Calculated properties

Task: estimate the r²SCAN+rVV10 result for BaSrIrO4 [I4mm] (-3% biaxial strain in the (001) plane).
Answer: DOS within ~0.2 eV of E<sub>F</sub> 0.488 states/eV per atom

Q: What does PBEsol give for cadmium tin diphosphide [R3m] (-0.75% uniaxial strain parallel to [0001])?
A: The DOS within ~0.2 eV of E<sub>F</sub> is 0.135 states/eV per atom, the energy relative to the unstrained structure is 0.406 meV per atom and the uniaxial stress (tension positive) is -0.669 GPa.

Q: What does PBE give for Co<sub>2</sub>SiGe [Pmc2<sub>1</sub>] (-0.8% uniaxial strain parallel to [100])?
A: The DOS within ~0.2 eV of E<sub>F</sub> is 0.695 states/eV per atom, the energy relative to the unstrained structure is 0.268 meV per atom and the uniaxial stress (tension positive) is -0.797 GPa.

Q: What does PBE give for BaTi<sub>2</sub>SnS<sub>6</sub> [P4/mmm] (P = 0.5 GPa) (remark: doubtful)?
A: The DOS within ~0.2 eV of E<sub>F</sub> is 0.248 states/eV per atom.